Computed values

Within DFT-LDA, HfSnS<sub>2</sub>Se<sub>2</sub> (P2/m) (+1% biaxial strain parallel to (100)) is found to have a DOS(E<sub>F</sub>) of 0.180 states/eV per atom.

Within DFT (PBEsol), the nickel molybdenum phosphide NiMoP (P-62m) is found to have a DOS(E<sub>F</sub>) of 0.916 states/eV per atom.

ZrNbN2 (I41/amd) (+1% biaxial strain in the (001) plane) was studied in optB88-vdW, where its DOS(E<sub>F</sub>) equals 0.459 states/eV per atom.

Within DFT (PBEsol), trigonal TaV2MoCN3 (P3m1) is found to have a DOS(E<sub>F</sub>) of 0.280 states/eV per atom.

Within r2SCAN meta-GGA, the hafnium niobium carbide Hf<sub>3</sub>NbC<sub>4</sub> (Pm-3m) (at a pressure of 8 GPa) (remark: doubtful) is found to have a DOS(E<sub>F</sub>) of 0.173 states/eV per atom.

gamma′-Fe<sub>4</sub>C (Pm-3m) (+1% biaxial strain parallel to (001)) was studied in DFT (PBE), where its DOS(E<sub>F</sub>) equals 1.172 states/eV per atom, its spin polarisation near the Fermi level equals -80.96 %, its maximum atom-resolved spin moment equals 3.079 μ_B, its E<sub>strained</sub> − E<sub>unstrained</sub> equals 2.321 meV/atom and its average in-plane stress (tensile positive) equals 3.363 GPa.

Nb3CrN4 (Imm2) was studied in r2SCAN meta-GGA, where its DOS(E<sub>F</sub>) equals 0.350 states/eV per atom.

Within r2SCAN meta-GGA, PtNiGeSi (Pmn2<sub>1</sub>) (shear strain of +0.75% between the [100] and [010] directions) is found to have a DOS(E<sub>F</sub>) of 0.286 states/eV per atom.

rock-salt YS (Fm-3m) was studied in DFT-LDA, where its DOS(E<sub>F</sub>) equals 0.437 states/eV per atom and its avg. Fermi velocity v<sub>F</sub> equals 9.082 10⁵ m/s.

the Ta-Ir-Al compound TaIrAl<sub>2</sub> (I-4m2) (+1.2% [110] uniaxial strain) was studied in DFT (PBEsol), where its DOS(E<sub>F</sub>) equals 0.572 states/eV per atom, its avg. Fermi velocity v<sub>F</sub> equals 3.405 10⁵ m/s, its E<sub>strained</sub> − E<sub>unstrained</sub> equals 1.581 meV/atom and its longitudinal stress in uniaxial tension (+) or compression (−) equals 2.885 GPa.

Within optB86b-vdW, NbMoSe<sub>3</sub>S (P3m1) is found to have a DOS(E<sub>F</sub>) of 0.490 states/eV per atom.

Within BLYP, the magnesium copper oxide MgCu<sub>3</sub>O<sub>4</sub> (P3m1) is found to have a DOS(E<sub>F</sub>) of 1.067 states/eV per atom.